Calculated properties

| Crystal | Space group | System | Theory | Remark | Result |
|---|---|---|---|---|---|
| reaction of adsorbed HI with adsorbed Cl to give adsorbed HCl and adsorbed I on Mo(110) pre-covered with 8.9 Cl atoms per nm² | - | surface cell area 1.12 nm² | harmonic transition-state theory on r2SCAN+rVV10//rev-vdW-DF2 | the same calculation in rev-vdW-DF2 missed its lab check on clean surfaces' barriers | log10 of the forward rate coefficient in s⁻¹ per surface site at 200 °C, for unit coverages of the reactants 3.2; log10 of the forward rate coefficient in s⁻¹ per surface site at 300 °C, for unit coverages of the reactants 4.7; log10 of the forward rate coefficient in s⁻¹ per surface site at 400 °C, for unit coverages of the reactants 5.8 |
| 2H-WSe2 | P63/mmc | Nb on W's site, in the growth that favours it most, with chemical potentials relative to the elements of -1.6 eV for Nb and -0.42 eV for W | r2SCAN+rVV10 with HSE06 band edges | not checked against measurements | defect formation energy ΔHD,q (q = -1, EF = EV) 0.35 eV; ΔHf (EF = E_VBM + Eg/2) -0.40 eV |
| hydroxylated w-ZnO(0001) with 5.6 bridging OH nm⁻² | - | reaction O-H* + HfCl4 → O-HfCl3* + HCl, 1.08 nm² supercell | optB88-vdW//r2SCAN+rVV10 | r2SCAN+rVV10 missed its lab check on barriers; includes a rearrangement of the surface; other bonds change too; the polar slab has an unscreened field | activation barrier from the adsorbed state 0.94 eV |
| [Zn(C5H8NO2)(H2O)4]+ in water | - | octahedral, singlet, ligand bound by 1 amine N and 1 carboxyl O; ligand, in any protonation state: L-prolinate | ωB97M-V/SMD//B3LYP-D4 with no outer waters | - | Wiberg bond index between Zn and the carboxyl O of the ligand 0.13; WBI of the Zn–N bond to the ligand's amino group 0.16; lowest Zn–OH2 Wiberg bond index 0.09; max Wiberg BO for Zn–aqua bonds 0.11 |
| MoCl4(g) + 12 SiHCl3(g) → MoSi2(s) + 10 SiCl4(g) + 6 H2(g) | - | - | r2SCAN+rVV10//rev-vdW-DF2 | this method missed its lab check, putting depositions too far uphill | reaction energy (electronic) -3.80 eV; ΔG at 200 °C with each gas at 1 bar -4.39 eV; ΔG at 300 °C with each gas at 1 bar -4.46 eV; ΔG at 400 °C with each gas at 1 bar -4.54 eV |
| a free-standing (111) film of 5 cation layers cut from monoclinic (P21/c) ZrO2 | - | with 5 H2O taken up on each face per 49 Å² cell | r2SCAN+rVV10 | not checked against measurements | average metal–oxygen bond distance for surface O bonded to 3 cations 2.12 Å; average q_Bader of surface O bound to 3 cations -1.31 e; average metal–oxygen bond distance for surface O bonded to 4 cations 2.19 Å; average q_Bader of surface O bound to 4 cations -1.36 e; average M–OH bond length for surface OH coordinated to 1 cation 2.17 Å; avg. OH Bader charge (at the surface, bound to 1 cation) -0.69 e |
| a-SiO2 slab with 4.1 surface OH per nm² | - | reaction [C3H8Si]H* + RuO4 → [C3H8Si]ORuO2(OH)* at a full inhibitor layer of (dimethylamino)trimethylsilane (bound by SiMe3(NMe2) + H* → SiC3H9* + C2H7N; 2.8 per nm²), 1.45 nm² supercell | optB88-vdW//r2SCAN+rVV10 | not checked against measurements; one patch of a glass that a learned potential made; the slab has a lower form | energy of the adsorbed products relative to the separated reactants -0.60 eV |
| B20 RuSi | - | As_i, dopant-favourable growth limit, μ_As − μ_As(elemental) = -0.25 eV | r2SCAN with HSE06 band edges + a hydrogenic model with r2SCAN's band mass | an unsure finite-size correction; a lower state may be missing; not checked against measurements | defect formation energy ΔHD,q (q = 0, EF = EV) 7.23 eV |